First-principles data

When an As atom (bonded to 3 C, and to Cu of the surface) of intact adsorbed AsMe3 on clean Cu(111) surface (coverage 1.14 per nm²) is calculated with r2SCAN ΔSCF on r2SCAN+rVV10 geometries (remark: not checked against measurements), the core-level As 3d5/2 binding-energy shift (relative to As bonded to 3 C in gaseous AsMe3, after adding the adsorbate-free surface's work function) is -0.37 eV, the initial-state part of the As 3d5/2 shift (relative to As bonded to 3 C in gaseous AsMe3, after adding the adsorbate-free surface's work function) is 2.22 eV and the final-state (screening) part of the As 3d5/2 shift (relative to As bonded to 3 C in gaseous AsMe3, after adding the adsorbate-free surface's work function) is -2.59 eV.
When a surface As atom (bonded to 3 Ga, and to Sn of the adsorbate; 0.4 Å below the adsorbate-free surface's top heavy atom) beside intact adsorbed Sn(NMe2)4 on bare, unpassivated (110) GaAs (coverage 0.74 per nm²) is calculated with HSE06 ΔSCF on r2SCAN+rVV10 geometries (remark: its lab check passed, but had no case like this; partly dissociated, with a bond stretched by over 18%), the As 3d5/2 core-level shift with respect to the substrate line is -0.03 eV.